At the r2SCAN on HSE06 geometries level, a pair made of an interstitial oxygen atom and nitrogen-site carbon in β-silicon nitride (charge 0, spin 1/2, on the N site with 3 Si at a mean 1.74 Å, about Cs symmetry, nucleus: N with 3 Si at 1.72 to 1.74 Å, 4.01 Å from the atom with the most spin, mean of 2 alike) shows a quadrupolar coupling constant CQ for nitrogen-14 of -2.17 MHz and an integrated spin magnetization in the atom's Voronoi volume of 0.020 electrons.